DFT-HSE06 run on α-AlTi₃C₂, B_C center, substitution level 1/16 finished: density of states N(E) averaged over approximately EF ± 0.4 eV = 0.237 states/eV per atom
HLE17 run on InAg₂MgBa in I4̄m2, tetragonal finished: density of states N(E) averaged over approximately EF ± 0.4 eV = 0.567 states/eV per atom